DFT results

We ran r²SCAN+rVV10 on the reaction AlHMe2 → C2H6Al* + H* (by C-H scission, on the surface's metal atoms; AlHMe2 = hydridodimethylaluminium) at a full inhibitor layer of aniline (bound by aniline → C6H6N* + ½ H2; 4.5 per nm²) on bare (100) face of TiN (1.78 nm² periodic slab model) (remark: not checked against measurements; other bonds change too) and found that its reaction energy (from the separated reactants to the adsorbed products) is 0.63 eV.
When the reaction MoO2(acac)2 → MoO2(acac)* + acac* (MoO2(acac)2 = bis(acetylacetonato)dioxomolybdenum) on clean Ru(0001) (1.57 nm² periodic slab model) is calculated with RPBE//r²SCAN+rVV10 (remark: r2SCAN+rVV10 missed its lab check on barriers; a higher saddle may lie on the way; an unconfirmed saddle), the transition-state energy (relative to the separated reactants) is 0.68 eV.
We ran transition-state theory on rev-vdW-DF2//r²SCAN+rVV10 on MoO2Cl2 adsorbed on a full inhibitor layer of butanethiol (bound by BuSH + OH* → C4H9S* + H2O; 3.0 per nm²) on hydroxylated ($\bar{1}$11) surface of monoclinic ZrO$_{2}$, with 4.5 bridging OH groups per nm² (lateral cell area 1.33 nm², under 10 Pa of gas) (remark: not checked against measurements; with estimated vibrations) and found that its log10 of the equilibrium fractional coverage by the intact molecule, ignoring reactions (400 °C) is -1.3.
We ran transition-state theory on ωB97M-V//r²SCAN+rVV10 on the reaction O-H* + Cu(hfac)2 → O-Cu(hfac)* + Hhfac (Cu(hfac)2 = bis(hexafluoroacetylacetonato)copper) on amorphous SiO$_{2}$ with 4.1×10¹⁴ OH/cm² (lateral cell area 2.90 nm², under 10 Pa of gas) (remark: r2SCAN+rVV10 missed its lab check on sticking probabilities; one patch of a glass that a learned potential made; the slab has a lower form) and found that its Arrhenius activation energy of the reaction from the adsorbed state (250 °C) is 0.93 eV, its log10 of the rate constant of the reaction from the adsorbed state in s⁻¹ (250 °C) is 2.9, its log10 of the reverse rate constant in s⁻¹ (250 °C) is 12.7 and its log10 of the reaction probability per collision (250 °C) is -2.9.
When the reaction Ge-H* + MoOCl4 → Ge-MoOCl3* + HCl on Si0.5Ge0.5(100)-(2×1), with one H on each dimer atom (1.22 nm² cell) is calculated with HSE06-D3(BJ)//r²SCAN+rVV10 (remark: r2SCAN+rVV10 missed its lab check on barriers; an electron probably moves on adsorption; its electronic state is in doubt; one random arrangement of the alloy), the activation barrier (from the adsorbed state) is 0.95 eV.
When the reaction Hf(NMe2)4 → HfC8H24N4(H)* (in which the surface's O-H bond parts, with what it took from the surface in brackets; Hf(NMe2)4 = tetrakis(dimethylamido)hafnium) at a full inhibitor layer of butanoic acid (bound by nPrCOOH + OH* → C4H7O2* + H2O; 5.0 per nm²) on amorphous HfO2 with 6.7 OH per nm² (1.19 nm² cell, gas at 10 Pa) is calculated with transition-state theory on optB88-vdW//r²SCAN+rVV10 (remark: not checked against measurements; a higher saddle may lie on the way; a surface atom is drawn up, over an unknown barrier; an unconfirmed saddle; one patch of a glass that a learned potential made; with estimated vibrations), the log10 of the rate constant of the reaction from the adsorbed state in s⁻¹ (250 °C) is -21.0.
We ran rev-vdW-DF2//r²SCAN+rVV10 on the reaction Ru(cymene)(C6H7)* + H2 → Ru(C6H7)(H2)* + cymene (with the co-reactant's H-H bond parted) on Cu2O(100) with 5.6 bridging OH per nm² (a model of copper's native oxide), carrying the product of Ru(cymene)(chd) → C16H21Ru* + H* (by C-H scission, and then H2O leaves to the gas, taking the surface's OH with it) (1.43 nm² periodic slab model) (remark: not checked against measurements; a lower path may exist; crowded by its periodic images; from a constrained structure, not a true saddle; the precursor's own reaction is doubtful) and found that its activation barrier (from the adsorbed state) is 1.54 eV.
When the reaction HfCp(NMe2)3 → Hf(C5H5)(NMe2)2* + NMe2* (HfCp(NMe2)3 = (cyclopentadienyl)tris(dimethylamido)hafnium) at a full inhibitor layer of butanoic acid (bound by nPrCOOH → C4H7O2* + ½ H2; 6.1 per nm²) on clean Cu(111) (lateral cell area 1.48 nm², under 10 Pa of gas) is calculated with transition-state theory on optB88-vdW//r²SCAN+rVV10 (remark: not checked against measurements; a structure isn't fully relaxed; a surface atom is drawn up, over an unknown barrier; from a constrained structure, not a true saddle; its electronic state is in doubt; with estimated vibrations), the log10 of the rate constant of the reaction from the adsorbed state in s⁻¹ (250 °C) is -22.8.